First-principles data

| crystal | space group | case | theory | lowest q = 0 optical phonon frequency ν_opt (minus sign if imaginary) [cm⁻¹] |
|---|---|---|---|---|
| Nb2WAl | P4/mmm | - | GGA-PBEsol | 151.8 |
| B2Al3InN6 | P1 | - | PET-OMAD-S (machine-learned potential) | 172.1 |
| Cs3CuGe4 | Pmmn | - | GGA-PBEsol | 19.62 |
| In2Ga3Al3N8 | P3m1 | - | PET-OMat-S (machine-learned potential) | 49.75 |
| Sc2CS | P-4m2 | - | PET-OMat-S (machine-learned potential) | 162.2 |
| C16H20S2 | P-1 | under 4 GPa pressure | CHGNet 0.3.0+D3(BJ) (machine-learned potential) | -91.97 |
| SrAuNi4 | P-6m2 | - | PET-OMat-S (machine-learned potential) | 71.00 |
| orthorhombic SiSe2 | Ibam | under biaxial strain of +3% in the (001) plane, other dimensions fixed | r2SCAN+D3(BJ) | 41.67 |